DFT results

We ran HSE06 ΔSCF on an N atom (bonded to 2 Al at 1.84 to 1.94 Å and 2 Ga at 1.90 to 1.91 Å; 4.6 Å from the defect's centre; 1.3 Å into the Al0.25Ga0.75N from the interface at the N face (000-1) of Al0.25Ga0.75N) at an N vacancy (charge +3; 5.8 Å into the Al0.25Ga0.75N from the interface at the N face (000-1) of Al0.25Ga0.75N) in a stack of Si₃N₄/Al₀.₂₅Ga₀.₇₅N (polar faces) (remark: atoms' shifts narrowly missed their lab check; one small model of the interface) and found that its EB(N 1s, with defect) − EB(N 1s, same atom without defect) is 1.92 eV.
We ran PBEsol ΔSCF on r2SCAN+rVV10 geometries on an N atom (in C9H24N3Zr; bonded to 2 C and Zr, and to Zr of the surface) of the adsorbed product of the step O-H* + Zr(NEtMe)4 → O-Zr(NEtMe)3* + HNEtMe on hydroxylated monoclinic ZrO2(001), with 7.5 bridging OH per nm² (coverage 0.93 per nm²) (remark: not checked against measurements; the product may have lower forms) and found that its N 1s binding energy minus that of N bonded to 2 C and Zr in gas-phase Zr(NEtMe)4 is -0.11 eV.
When an N atom (in C6H18N3Si; bonded to 2 C and Si) of reacted SiH(NMe2)3 (split into C6H18N3Si (on Pt) and H (on Pt)) on clean (111) surface of platinum (coverage 0.94 per nm²) is calculated with PBEsol ΔSCF on r2SCAN+rVV10 geometries (remark: not checked against measurements; other products may be lower; the hole is probably overscreened in this small cell), the chemical shift ΔEb of the N 1s core level, vacuum-referenced by adding the adsorbate-free surface's work function, relative to N bound to 2 C and Si in an isolated HSi(NMe2)3 molecule is 0.45 eV.
We ran RPBE ΔSCF on r2SCAN+rVV10 geometries on an N atom (bonded to 2 C and W, and to Cu of the surface; one of 2 alike) of intact adsorbed W(NtBu)2(NMe2)2 on clean (111) surface of copper (coverage 0.67 per nm²) (remark: not checked against measurements) and found that its core-level N 1s binding-energy shift (relative to N bonded to 2 C and W in gaseous W(NtBu)2(NMe2)2, after adding the adsorbate-free surface's work function) is 0.06 eV.
We ran HSE06 ΔSCF on r2SCAN geometries on a substitutional Ge impurity at the Ga site adjacent to a substitutional Zn impurity at the Ga site in GaN (charge 0, atom: N with 1 Ge at 1.85 Å, 2 Ga at 1.95 to 1.96 Å and 1 Zn at 2.07 Å, 1.8 Å from the defect) (remark: such values missed their lab check) and found that its N 1s binding energy shift with respect to the pristine bulk is 0.13 eV.
We ran PBEsol ΔSCF on HSE06 geometries on an N atom (bonded to 1 Si at 1.69 Å and 3 Ga at 1.98 to 2.04 Å; bonded to the added Si; 1.5 Å into the GaN from the interface at the Ga face (0001) of GaN) at a Ga dangling bond (backed by three N) with Si in place of the Ga (charge +2; 1.3 Å into the GaN from the interface at the Ga face (0001) of GaN) in a stack of SiO₂/GaN (polar faces) (remark: atoms' shifts narrowly missed their lab check; one small model of the interface) and found that its EB(N 1s, with defect) − EB(N 1s, same atom without defect) is 1.71 eV, its N 1s binding-energy shift excluding final-state screening, vs. the same atom with no defect is 1.63 eV and its ΔEB^final(N 1s), screening term only, vs. the same atom without the defect is 0.08 eV.
When an N atom (in C4H13N2Si; bonded to 2 C and Si, and to Ti of the surface) of the adsorbed product of the step SiH(NMe2)3 → SiH(NMe2)2* + NMe2* on clean TiN(100) (coverage 0.86 per nm²) is calculated with RPBE ΔSCF on r2SCAN+rVV10 geometries (remark: not checked against measurements; the program warned about the relaxation's electronic state; the product may have lower forms; the hole is probably overscreened in this small cell), the chemical shift ΔEb of the N 1s core level, vacuum-referenced by adding the adsorbate-free surface's work function, relative to N bound to 2 C and Si in an isolated HSi(NMe2)3 molecule is -1.81 eV.
We ran HSE06 ΔSCF on an N atom (bonded to 4 Ga at 1.90 to 2.01 Å; 2.3 Å from the defect's centre; 6.0 Å into the GaN from the interface at the N face (000-1) of GaN) at interstitial H (charge -1; 4.6 Å into the GaN from the interface at the N face (000-1) of GaN) in a stack of Si3N4 on the polar faces of GaN (remark: atoms' shifts narrowly missed their lab check; one small model of the interface) and found that its EB(N 1s, with defect) − EB(N 1s, same atom without defect) is -0.72 eV.
We ran RPBE ΔSCF on r2SCAN+rVV10 geometries on an N atom (bonded to H and 2 C, and to Ir of the surface) of intact adsorbed HNEtMe on clean (111) surface of iridium (coverage 0.98 per nm²) (remark: not checked against measurements) and found that its core-level N 1s binding-energy shift (relative to N bonded to H and 2 C in gaseous HNEtMe, after adding the adsorbate-free surface's work function) is 0.52 eV.
When an N atom (bonded to 3 Ga at 1.87 to 1.90 Å; 2.0 Å from the defect's centre; 4.1 Å into the GaN from the interface at the Ga face (0001) of GaN) at a Ga vacancy (charge +3; 3.4 Å into the GaN from the interface at the Ga face (0001) of GaN) in a stack of Al₂O₃ layer on the (0001) surface of GaN is calculated with HSE06 ΔSCF (remark: atoms' shifts narrowly missed their lab check; one small model of the interface; the glass has partly ordered; includes a wider rearrangement of the stack; atoms move off their sites), the EB(N 1s, with defect) − EB(N 1s, same atom without defect) is -0.77 eV.
We ran HSE06 ΔSCF on r2SCAN+rVV10 geometries on an N atom (in H3N2; bonded to H and N, and to Zn of the surface) of the adsorbed product of the step N2H4 → NHNH2* + H* (N2H4 dissociates at a bond to H) on clean wurtzite ZnO(101̄0) (coverage 0.75 per nm²) (remark: not checked against measurements; the product may have lower forms) and found that its BE(N 1s) − BE(N 1s, N bonded to 2 H and N in N₂H₄ gas) is -2.60 eV.
When an N atom (bonded to 3 Si at 1.72 to 1.84 Å; 5.0 Å from the defect's centre; 2.9 Å into the amorphous Si3N4 from the other interface) at an N vacancy (charge +1; 4.2 Å into the amorphous Si3N4 from the interface) in a stack of Si3N4 on Si(111) is calculated with r2SCAN ΔSCF on HSE06 geometries (remark: atoms' shifts narrowly missed their lab check; one small model of the interface; atoms move off their sites), the EB(N 1s, with defect) − EB(N 1s, same atom without defect) is 3.58 eV.